Simulation summary

With DFT (PBEsol), we obtain for SnC (Pnnm) a cell volume per atom of 16.1 A^3/atom.
With DFT (PBEsol), we obtain for Al1 Cu1 Ni1 Ti1 (P4mm, tetragonal) a cell volume per atom of 12.9 A^3/atom.